Simulation summary

With r2SCAN+rVV10//rev-vdW-DF2, we obtain for the reaction Si2Cl6* → 2 SiCl3* on Co/Si-terminated CoSi(100) precovered with 0.6 iPr-dad per nm² (1.56 nm² cell, iPr-dad: 1,4-diisopropyl-1,4-diazabutadiene) (remark: the same calculation in rev-vdW-DF2 missed its lab check on clean surfaces' barriers; the saddle is mainly another motion than the bond's breaking; the slab's lower magnetic state isn't used; further bonds break past the saddle) an energy of the activated complex relative to the reactant in the gas phase of -1.33 eV.